r2SCAN+rVV10 predicts that NaLi17Cu9Sn9 in P3m1, #156 has an enthalpy of formation of -0.3 eV atom⁻¹.
r2SCAN+rVV10 predicts that Ba2La5MgGa12 in R-3m, #166 has a magnetic moment of 0.0 μB/atom.